Calculations on HfMn2 (P63/mmc) with r2SCAN meta-GGA yield a density of 10.08 g/cm³, a cohesive energy of 4.46 eV/atom and a states at Fermi level of 0.491 per eV per atom. Calculations on Al3 Mo1 Si1 V1 (Pc, monoclinic) with r2SCAN meta-GGA yield a density of 4.83 g/cm³, a cohesive energy of 4.60 eV/atom and a states at Fermi level of 0.255 per eV per atom. Calculations on tungsten hexafluoride (WF₆) (Pnma, orthorhombic) with r2SCAN+rVV10 yield a density of 5.24 g/cm³, an energy above competing phases of -532 meV/atom and a cohesive energy of 4.84 eV/atom. In experiments on it, the density is 4.56 g/cm³ (orthorhombic). Calculations on LiBa7Cu4Ir4O24 (P1) with r2SCAN+U yield a density of 7.46 g/cm³, an energy above competing phases of 68 meV/atom and a states at Fermi level of 0.35 per eV per atom.